According to HISS, ScGeSb (space group P4/nmm) has a mean density of states in a window of roughly ±0.2 eV centred on EF of 0.454 states/eV per atom.
According to r²SCAN+SOC, Mo4CuAl3 (space group P3m1) (on the lattice of Ti4CuAl3) has a mean density of states in a window of roughly ±0.2 eV centred on EF of 0.789 states/eV per atom.
At the DFT-r2SCAN level, TiCr2SiC4 (space group P3m1) shows a formation energy of 0.13 eV per atom.
At the DFT-HSE06 level, YScIn2N4 (space group P4/mmm) ((001) in-plane biaxial strain of +3.6%) shows a mean atomic volume of 13.4 Å³/atom.
At the DFT (LDA) level, TiSiC2 (space group P-4m2) shows a hole conductivity effective mass (directional harmonic mean) of 1.151 m_e, a GH of 58.45 GPa, a VRH-averaged elastic modulus E of 159.7 GPa, an elastic stiffness coefficient c11 of 373.6 GPa and an elastic stiffness coefficient c12 of 72.96 GPa.
At the DFT-r2SCAN level, Li5BrI4 (space group I4/mmm) shows a conduction-band effective mass of 0.35 m_e.
According to DFT-PBEsol, V5RuSi2 (space group P-4m2) (constrained to the V5RuGe2 lattice) has a basal-plane resistivity due to electron-phonon scattering at 300 K of 57.34 μΩ·cm, a ρc (phonon-limited, 300 K) of 44.70 μΩ·cm, an electron-phonon coupling parameter of 0.402 and an electron mean free path at 300 K of 3.380 nm.
According to DFT-PBEsol, ordered In0.8Al0.2As (space group I-4m2) has a lowest optical-branch frequency at the BZ center (negative for an imaginary mode) of 43.16 cm⁻¹, a lattice thermal conductivity at 300 K, averaged over x, y and z of 13.41 W/(m K), a basal-plane (⊥ c) lattice thermal conductivity at T = 300 K of 15.27 W/(m K) and a Tr(κL)/3 at 300 K with zero isotopic mass variance of 13.43 W/(m K).
According to DFT-PBEsol, ordered In0.25Ga0.75P (space group P3m1) has a lowest optical-branch frequency at the BZ center (negative for an imaginary mode) of 50.47 cm⁻¹, a lattice thermal conductivity at 300 K, averaged over x, y and z of 40.70 W/(m K), a basal-plane (⊥ c) lattice thermal conductivity at T = 300 K of 46.18 W/(m K) and a Tr(κL)/3 at 300 K with zero isotopic mass variance of 42.65 W/(m K).
At the DFT-HSE06 level, CO2 (space group Pna2_1) shows a calculated lowest direct bandgap of 10.38 eV.
According to Hartree-Fock, KIrF6 (space group R-3m) has a net magnetic moment μ of 0.25 μ_B/atom.
At the GFN1-xTB (tight binding) level, NiSi2 (space group Fm-3m) (strained +2.25% in shear between [110] and [001]) shows a total energy per atom referenced to zero strain of 0.640 meV per atom and a shear stress component of 0.522 GPa.